{"compound": "AuCrS2", "space_group": "R-3m", "system": "(01-15) surface, ending in half a plane of Au over S, from the bulk band edges", "method": "r2SCAN", "electron affinity [eV]": 4.54}
{"compound": "(11-20) MnSr3Si2O8 surface", "space_group": "P-3m1, no. 164", "system": "terminated by 2 O, with Sr3MnSi2O4 beneath, from the bulk band edges", "method": "r2SCAN+U", "electron affinity [eV]": 1.26}
{"compound": "(1 1 1) YOF surface", "space_group": "P21/c, no. 14", "system": "F-terminated, with O beneath, from the bulk band edges", "method": "r2SCAN", "electron affinity [eV]": 1.00}
{"compound": "(0 1 0) CdCu2GeSe3S surface", "space_group": "Cm, no. 8", "system": "terminated by a half-occupied layer of CuSe, with CdGeSeS beneath, from the bulk band edges", "method": "r2SCAN", "electron affinity [eV]": 5.18}